Simulation summary

## (010)-oriented TaNbO5 surface (space group P2_1/m), 7.7 Å thick film
DFT-LDA results
IP: 6.62 eV

## GeSb2Se4 (space group R3m), 2D sheet, thickness 1 layer
DFT-LDA results
cleaving energy: 0.38 J/m2

## TiMoN2 (space group P-3m1)
DFT (PBE) results
remark: doubtful
DOS within ~0.2 eV of EF: 0.262 states/eV per atom

## SnSi2CGe2 (space group Imm2), (100) surface, 3.6 Å film
DFT (PBEsol) results
calculated band gap: 0.76 eV

## MgZnGeSiO6 (space group R3)
DFT (PBE) results
remark: doubtful
hole eff. mass (directional harmonic avg.): 2.872 m₀

## BN (space group P-6m2), sheet, 3 layers
rev-vdW-DF2 results
E_vac − E_CBM: 1.56 eV
observed: BN (cubic, F-43m): electron affinity = -0.3 eV

## (11-20)-oriented CuSi2P3 surface (space group P3m1), 3.7 Å thick film
PBE+D4 results
IP: 5.50 eV

## wurtzite InSb (space group P63mc), (10-10) surface, 12.1 Å film
DFT (PBE) results
IP: 4.55 eV
observed: InSb (F-43m): ionisation energy = 4.8 eV (sum of gap and electron affinity)

## CoPt, thin (110)-oriented layer, thickness ~11 Å, Al replacing the outermost Pt atoms
DFT (PBEsol) results
magnetic moment per atom: 0.84 μB per atom

## Cu2HgBr4 (space group I-42m), Cd substituting for Hg, 1 in 5
DFT-LDA results
energy of substitution: -0.95 eV

## TiWC (space group P3m1), Hf substituting for Ti, 1 in 9
DFT (r2SCAN) results
DOS within ~0.4 eV of EF: 0.336 states/eV per atom

## 1T-SnSe2 (space group P-3m1), 2D sheet, thickness of 2 layers
r2SCAN+rVV10 results
hole eff. mass (directional harmonic avg.): 0.328 m₀

## ordered WSe0.5Te1.5 (space group C2/m), 2D sheet, thickness 1 layer
rev-vdW-DF2 results
calculated band gap: 1.20 eV

## In3GaS6 (space group R3)
PBE0 results
calculated largest spacing between adjacent energy levels near the Fermi level: 2.231 eV
calculated energy of the lowest unoccupied state relative to the highest occupied state: 2.231 eV

## B4P3N, 2D sheet
MACE-MPA-0 (machine-learned potential) results
highest Γ-point phonon frequency of the simulation cell: 776.9 cm^-1

## (11-20)-oriented SnGeSTe surface (space group R3m), 4.1 Å thick film
DFT (PBEsol) results
E_vac − E_CBM: 3.85 eV

## H2Al2SO3, neutral v_{Al} (4-fold site) in a sheet, 32-site supercell, all Δμ = 0 relative to the elemental phases
DFT (PBEsol) results
formation enthalpy: 6.45 eV

## FeTeO4F (space group C2/c)
DFT (PBEsol) results
remark: not the ground state
a: 7.872 Å
c-axis lattice parameter: 7.721 Å
ρ_calc: 4.456 g/cc
mean distance to the closest neighbouring atom: 1.874 Å
β (conventional cell): 120.3 degrees
mean nearest-neighbour (NN) distance of tellurium for a coordination number of 4: 1.836 Å

## Cu2InAlO4 (space group P-3m1), (10-10) surface, 13.3 Å film
HSEsol results
calculated band gap: 1.61 eV

## (100)-oriented InGa2Al2Sb5 surface (space group Imm2), 6.7 Å thick film
DFT (PBE) results
IP: 4.76 eV

## Ca3Ag3AsP2 (space group P-62m)
DFT (PBEsol) results
Debye temperature derived from elastic moduli: 355.7 K

## TiTaNbC3 (space group P3m1)
DFT (PBEsol) results
DOS within ~0.4 eV of EF: 0.316 states/eV per atom
Hill shear modulus: 218.6 GPa
E_Hill: 530.5 GPa
C11: 594.5 GPa
C12: 151.1 GPa
C13: 184.5 GPa

## In2GaP3 (space group P3m1)
MACE-MPA-0+D3(BJ) (machine-learned potential) results
average volume per atom: 24.1 Å³/atom

## (100)-oriented TaMo2 surface (space group Fmmm), 6.3 Å thick film
MACE-MPA-0 (machine-learned potential) results
surface energy per unit area: 3.34 J/m2